Mg on Ga's site next to Zn on Ga's site in wurtzite GaN [P63mc] (charge 0, spin 1, about Cs symmetry, nucleus: Ga with 4 N at 1.94 to 1.95 Å, 4.91 Å from the atom with the most spin, mean of 2 alike) was studied in DD-PBE0 on HSE06 geometries (remark: probably depends on the cell's size; the sign means little, as η is near 1), where its ⁶⁹Ga quadrupole coupling constant equals 1.81 MHz.

An Au_Ga center in β-Ga₂O₃ [C2/m] (charge -1, spin 1/2, on the Ga site with 6 O at a mean 2.00 Å, about C1 symmetry, nucleus: Ga with 4 O at 1.80 to 1.86 Å, 3.38 Å from the atom with the most spin) was studied in PBEsol on HSE06 geometries, where its ⁶⁹Ga quadrupole coupling constant equals 20.9 MHz and its Voronoi spin population of the atom equals 0.005 electrons.

Within HSE, the (Mg_Al + Ga_Al) complex in corundum (Al₂O₃) (charge +2, spin 3/2, about C1 symmetry, nucleus: Ga with 6 O at 1.87 to 2.08 Å, part of the defect, 4.92 Å from the atom with the most spin) (remark: the sign means little, as η is near 1) is found to have a ⁶⁹Ga quadrupole coupling constant of 13.1 MHz and an asymmetry parameter of the electric-field-gradient (EFG) tensor of 0.97.

The (Ga_Si + Ga_Si) complex in α-quartz O₂Si [P3₂21] (charge -1, spin 1/2, about C1 symmetry, nucleus: Ga with 4 O at 1.78 to 1.90 Å, part of the defect, 1.9 Å from the atom with the most spin) was studied in r2SCAN on HSE06 geometries, where its ⁶⁹Ga quadrupole coupling constant equals 32.2 MHz and its Voronoi spin population of the atom equals -0.007 electrons.